First-principles data

r2SCAN gives MgZnSn4O10 in Amm2 (-1% biaxial strain in the (001) plane) an energy relative to the unstrained cell of 2.486 meV/atom and a mean in-plane stress, positive in tension of -2.842 GPa.

rSCAN gives rhombohedral MgSiN2 (magnesium silicon nitride) in R3m (biaxially strained by -3% in the (0001) plane) an energy relative to the unstrained cell of 27.74 meV/atom and a mean in-plane stress, positive in tension of -14.47 GPa.

PBEsol predicts that monoclinic ZnCdMg2O4 in C2/m (biaxially strained by +2% in the (100) plane) has an energy relative to the unstrained cell of 7.269 meV/atom and a mean in-plane stress, positive in tension of 5.373 GPa.

PBEsol gives trigonal AlIn2SbAs2 in P3m1 (biaxially strained by +1.6% in the (0001) plane) an energy relative to the unstrained cell of 4.736 meV/atom and a mean in-plane stress, positive in tension of 1.646 GPa.